Simulation summary

Task: estimate the PET-OMat-S (machine-learned potential) result for a neutral Se-on-Pd antisite in Ba4PdSeI2 (P2/m) (32-atom cell, from the pure elements).
Answer: formation energy -2.9 eV